an extra Sb atom in amorphous Si2N2O, charge +1, Fermi level at mid-gap, mean over cells' lowest sites | r2SCAN meta-GGA (remark: not checked against measurements; a learned potential made the glass; the guest binds to a flaw of the glass in some cells) | solution energy referenced to bulk Sb: 2.79 eV | solution energy relative to a free Sb atom: 0.25 eV
cubic PtAl2 [Fm-3m, No. 225], interstitial carbon, most stable site, C next to 1 Pt and 4 Al, host Pt displaced off the lattice sites, C taken from CH4 with release of H2 | PBEsol on rescaled r²SCAN geometries (remark: not checked against measurements; a lower, broken-up form of the interstitial isn't counted) | solution energy E_sol excluding zero-point energy: 4.17 eV | impurity solution energy after r2SCAN zero-point correction: 3.63 eV
tetragonal Ti2N [P4_2/mnm, No. 136], silver replacing nitrogen, rich limits set by the pure elements or spontaneous vacancies, ignoring other compounds | PBEsol on r²SCAN geometries (remark: not checked against measurements) | Ag impurity formation energy in the Ti-rich limit, referenced to bulk Ag: 4.79 eV | Ag impurity formation energy in the N-rich limit, referenced to bulk Ag: 9.21 eV
tetragonal TiAl3 [I4/mmm, No. 139], tin replacing titanium | optB86b-vdW on r²SCAN geometries (remark: not checked against measurements) | defect formation energy of dissolved Sn, chemical potentials fixed by bulk Sn and bulk Ti: 3.09 eV
hydrogenated a-C containing 36 atom % H (C96H54 supercell), one CH4 molecule, at one cell's lowest site, centred 2.79 Å from the nearest atom of the undisturbed glass, closest contact H to H 2.20 Å | r²SCAN on r²SCAN+rVV10 geometries (remark: not checked against measurements; the glass is a bond-switching model) | dissolution energy (referenced to the free gas, negative if favorable): -0.09 eV
Si36N22C28H54 model of a-SiCN:H at 39 at% H, one HCl molecule, at one cell's lowest site, centred 2.7 Å from the nearest atom of the undisturbed glass, closest contact H to N 1.66 Å | rev-vdW-DF2 on r²SCAN+rVV10 geometries (remark: not checked against measurements; the glass is a bond-switching model; for the intact gas, which may also react with the glass) | dissolution energy (referenced to the free gas, negative if favorable): -0.60 eV
additional Mo atom in organosilicate glass (SiCOH) with a 25% fraction of CH2 bridging groups, charge +1, Fermi level at mid-gap, mean over cells' lowest sites | r2SCAN meta-GGA (remark: not checked against measurements; the glass is a bond-switching model) | solution energy referenced to bulk Mo: 4.65 eV | solution energy relative to a free Mo atom: -0.96 eV
amorphous Si:H at 10 at.% H concentration (cell composition H12Si108), one HCl molecule, at one cell's lowest site, centred 2.38 Å from the nearest atom of the undisturbed glass, closest contact H to Si 2.23 Å | r²SCAN on r²SCAN+rVV10 geometries (remark: not checked against measurements; a learned potential made the glass; for the intact gas, which may also react with the glass) | dissolution energy (referenced to the free gas, negative if favorable): 0.11 eV